Calculated properties

According to r²SCAN, InPdPt2 in P4/mmm, tetragonal has a resistivity at 300 K (a) of 18 μΩ cm and a resistivity at 300 K (c) of 22 μΩ cm. According to r²SCAN, ZnCu3Ca4 in Pmm2, orthorhombic has a resistivity at 300 K (a) of 19 μΩ cm, a resistivity at 300 K (b) of 12 μΩ cm and a resistivity at 300 K (c) of 28 μΩ cm. At the GGA-PBEsol level, Fe2Si in P-3m1 shows a resistivity at 300 K (a) of 17 μΩ cm and a resistivity at 300 K (c) of 390 μΩ cm. At the r²SCAN level, Ga3Zr2 in Fdd2, orthorhombic shows a resistivity at 300 K (a) of 43 μΩ cm, a resistivity at 300 K (b) of 63 μΩ cm and a resistivity at 300 K (c) of 27 μΩ cm. According to r²SCAN, Tm2Au2Sn in P42/mnm has a resistivity at 300 K (a) of 47 μΩ cm and a resistivity at 300 K (c) of 30 μΩ cm. At the r²SCAN level, lanthanum nickel borocarbide in I4/mmm, tetragonal shows a resistivity at 300 K (a) of 15 μΩ cm and a resistivity at 300 K (c) of 25 μΩ cm. At the r²SCAN level, In3Ir2Y3 in P-62m, hexagonal shows a resistivity at 300 K (a) of 59 μΩ cm and a resistivity at 300 K (c) of 46 μΩ cm. At the r²SCAN level, V3C2 in R-3c, rhombohedral shows a resistivity at 300 K (a) of 87 μΩ cm and a resistivity at 300 K (c) of 31 μΩ cm. According to r²SCAN, Ho2RhSi3 in P63/mmc has a resistivity at 300 K (a) of 33 μΩ cm and a resistivity at 300 K (c) of 36 μΩ cm. According to PBEsol + spin-orbit coupling, HfGeS in P4/nmm has a resistivity at 300 K (a) of 16 μΩ cm and a resistivity at 300 K (c) of 120 μΩ cm. According to r²SCAN, Ag4MgY5 in P4/mmm, tetragonal has a resistivity at 300 K (a) of 27 μΩ cm and a resistivity at 300 K (c) of 35 μΩ cm. According to r²SCAN, NbTe3 in Cmcm, orthorhombic has a resistivity at 300 K (a) of 29 μΩ cm, a resistivity at 300 K (b) of 390 μΩ cm and a resistivity at 300 K (c) of 79 μΩ cm.